compound & case & functional & remark & result \\
\hline
otherwise H-covered Si(001)-2×1, with its top layer of Ge & reaction Ga(C2H5)2* → GaH(C2H5)* + C2H4(g) (β-hydride elimination; the group's β H atom goes to the Ga atom that bore the alkyl) at the two atoms of one dimer (Ge-Ga(C2H5)2 and Ge-H), 2.36 nm² cell & transition-state theory on HSE06-D3(BJ)//r2SCAN+rVV10 & not checked against measurements; the products lie above the transition state & log_10 of the elementary rate constant k in s⁻¹ for passage over the barrier at T = 400 °C 2.1; log_10 of the elementary rate constant k in s⁻¹ for passage over the barrier at T = 600 °C 4.4; log_10 of the elementary rate constant k in s⁻¹ for passage over the barrier at T = 800 °C 5.9; log_10 of the elementary rate constant k in s⁻¹ for passage over the barrier at T = 1000 °C 6.9 \\
clean GaAs(110) & reaction PH3(g) → PH2* + H* (dissociative adsorption; PH2 goes to the In atom and H to the As atom) at two bonded surface atoms (bare In and bare As), 1.35 nm² cell & transition-state theory on HSE06-D3(BJ)//r2SCAN+rVV10 & r2SCAN+rVV10 missed its lab check on barriers; the adsorbed state is at another site & log10(k/s⁻¹) from the adsorbed state at 400 °C 1.3; log10(k/s⁻¹) from the adsorbed state at 550 °C 3.3; log10(k/s⁻¹) from the adsorbed state at 700 °C 4.8 \\
otherwise hydrogen-terminated Ge(110) surface & reaction CH3* + H* → CH4(g) (recombinative desorption) at two top atoms that face each other across a trough (Ge-CH3 and Ge-H), 1.36 nm² cell & transition-state theory on rev-vdW-DF2//r2SCAN+rVV10 & r2SCAN+rVV10 missed its lab check on barriers; a state with two lone dangling bonds may have a lower, spin-polarized form & decadic logarithm of the kinetic constant in 1/s from the starting configuration of the reaction path at 300 °C -3.0; decadic logarithm of the kinetic constant in 1/s from the starting configuration of the reaction path at 400 °C -0.6; decadic logarithm of the kinetic constant in 1/s from the starting configuration of the reaction path at 500 °C 1.2 \\
β-Si3N4(0001) with 6.0 NH2 and 6.0 NH per nm² & reaction N-H* + SiHCl3 → N-SiHCl2* + HCl (first ligand exchange), 1.50 nm² cell & transition-state theory on rev-vdW-DF2//r2SCAN+rVV10 & r2SCAN+rVV10 missed its lab check on barriers; a lower path may exist & log10(k/s⁻¹) from the adsorbed state at 100 °C 9.0; log10(k/s⁻¹) from the adsorbed state at 200 °C 9.6 \\
clean GaN(10$\bar{1}$0) surface under +1.5% in-plane strain & reaction NH3(g) → NH2* + H* (dissociative adsorption; NH2 goes to the Ga atom and H to the N atom) at two bonded surface atoms (bare Ga and bare N), 1.35 nm² cell & transition-state theory on HSE06-D3(BJ)//r2SCAN+rVV10 & r2SCAN+rVV10 missed its lab check on barriers & log10(k/s⁻¹) from the adsorbed state at 700 °C 9.7; log10(k/s⁻¹) from the adsorbed state at 900 °C 10.3; log10(k/s⁻¹) from the adsorbed state at 1100 °C 10.7 \\
NH$_2$/H-terminated AlN(10$\bar{1}$0) (one NH$_2$ per surface Al, one H per surface N) & etch step *Al + *NH2 + HCl(g) + H2O(g) → *Al-Cl + H2O(g) + NH3(g) (HCl turning NH2 into NH3, with H2O as the proton's relay), 0.93 nm² cell & transition-state theory on HSE06-D3(BJ)//r2SCAN+rVV10 & not checked against measurements; a higher saddle may lie on the way; the products lie above the transition state; the saddle covers only a later part of the step & log (base 10) of the forward rate constant in 1/s at 25 °C, with the barrier measured from the start of the path -9.1; log (base 10) of the forward rate constant in 1/s at 250 °C, with the barrier measured from the start of the path 0.4; log (base 10) of the forward rate constant in 1/s at 600 °C, with the barrier measured from the start of the path 5.5 \\
α-cristobalite SiO2(101) with 4.9 single silanols per nm² & reaction O-H* + Fe(iPr-amd)2 → O-Fe(iPr-amd)* + HiPr-amd (first ligand exchange; iPr-amd = N,N'-diisopropylacetamidinato), 1.63 nm² cell & transition-state theory on HSE06-D3(BJ)//r2SCAN+rVV10 & r2SCAN+rVV10 missed its lab check on barriers; the products lie above the transition state & log10(k/s⁻¹) from the adsorbed state at 100 °C 10.5; log10(k/s⁻¹) from the adsorbed state at 200 °C 10.9; log10(k/s⁻¹) from the adsorbed state at 300 °C 11.2; log10(k/s⁻¹) from the adsorbed state at 400 °C 11.4 \\
α-Al$_2$O$_3$(0001) bearing 15.3 bridging OH per nm² (hydroxylated) & reaction O-H* + Sn(tBu)(NMe2)3 → O-Sn(tBu)(NMe2)2* + HNMe2 (first ligand exchange), 1.37 nm² cell & transition-state theory on HSE06-D3(BJ)//r2SCAN+rVV10 & r2SCAN+rVV10 missed its lab check on barriers; a lower path may exist & log10(k/s⁻¹) from the adsorbed state at 100 °C -0.1; log10(k/s⁻¹) from the adsorbed state at 200 °C 2.5; log10(k/s⁻¹) from the adsorbed state at 300 °C 4.2; log10(k/s⁻¹) from the adsorbed state at 400 °C 5.4 \\
Si(100)-p(2×2), bare, with buckled dimers & reaction SiH(NMe2)3 → SiH(NMe2)2* + NMe2* (dissociative adsorption), 1.18 nm² cell & transition-state theory on r2SCAN+rVV10 & this method missed its lab check on barriers & log10(k/s⁻¹) from the adsorbed state at 100 °C 6.3; log10(k/s⁻¹) from the adsorbed state at 200 °C 7.7; log10(k/s⁻¹) from the adsorbed state at 300 °C 8.7; log10(k/s⁻¹) from the adsorbed state at 400 °C 9.3 \\
3C-SiC(001)-2x1, H-covered except at the site & reaction SiH3* + H* → SiH2* + H2(g) (elimination from an adsorbed fragment; the group's H leaves with the other site's H) at the two atoms of one dimer (Si-SiH3 and Si-H), 1.52 nm² cell & transition-state theory on r2SCAN+rVV10 & not checked against measurements & log10 of the rate coefficient for crossing the barrier, in s⁻¹, at 1100 °C 2.8; log10 of the rate coefficient for crossing the barrier, in s⁻¹, at 1350 °C 4.4; log10 of the rate coefficient for crossing the barrier, in s⁻¹, at 1600 °C 5.6 \\
hydroxylated rutile SnO2(110), with 4.7 terminal OH and 4.7 bridging OH per nm² & reaction OH* + NH3 → NH2* + H2O (surface group's replacement), 1.29 nm² cell & transition-state theory on HSE06-D3(BJ)//r2SCAN+rVV10 & not checked against measurements; sensitive to the slab's thickness & log10(k/s⁻¹) from the adsorbed state at 300 °C -7.8; log10(k/s⁻¹) from the adsorbed state at 400 °C -4.8 \\
hydroxylated anatase TiO2(001), with 4.7 terminal OH per nm² & reaction O-H* + GaMe3 → O-GaMe2* + CH4 (first ligand exchange), 1.28 nm² cell & transition-state theory on r2SCAN+rVV10 & this method missed its lab check on barriers & log10(k/s⁻¹) from the adsorbed state at 400 °C 9.5 \\